Simulation summary

HSE06 gives ScPdAs (F-43m, #216) a calculated E_gap of 0.8 eV.

PBE gives TmNi3RuB4 (Pmn2_1, #31) (remark: 4f levels left out) a calculated E_gap of 0.0 eV.

HSE06 predicts that Sr2PtH5 (Cmmm, #65) has a calculated E_gap of 1.2 eV.

r2SCAN predicts that Na2CuFe3O8 (P1) has a calculated E_gap of 0.3 eV.

an optimally tuned hybrid with spin-orbit coupling predicts that TlLuHgSe3 (Cmcm, #63) has a calculated E_gap of 2.1 eV.

HSE06 gives BaCu2Te2 (Pnma, #62) a calculated E_gap of 1.3 eV.

r²SCAN+rVV10 gives thallium cadmium triiodide (Cmcm, #63) a calculated E_gap of 2.4 eV.

G0W0 with spin-orbit coupling gives rubidium tribromoplumbate (Cmcm, #63) a calculated E_gap of 3.8 eV.

r2SCAN gives ThRhAs (F-43m, #216) a calculated E_gap of 0.9 eV.

r2SCAN predicts that Cs2BaS2 (Ibam, #72) has a calculated E_gap of 2.6 eV.

HSE06 predicts that SrIn2S4 (R-3m) has a calculated E_gap of 1.4 eV.

DD-r²SCANH with spin-orbit coupling gives SbOCl5 (R3) a calculated E_gap of 4.6 eV.

HSE06 predicts that KTaB2O6 (Pmn2_1, #31) has a calculated E_gap of 5.3 eV.

r²SCAN+rVV10 gives BNT (R3, #146) a calculated E_gap of 3.0 eV. As measured, Na0.5Bi0.5TiO3 (alloy, R3c) has an optical gap of 3.03 eV (ceramic, direct-gap Tauc plot, UV-visible Tauc plot).

HSE06 gives LiCaGaN2 (P2_1/c, #14) a calculated E_gap of 3.5 eV.

HSE06 gives lithium hexafluorophosphate (P312, #149) a calculated E_gap of 10.6 eV.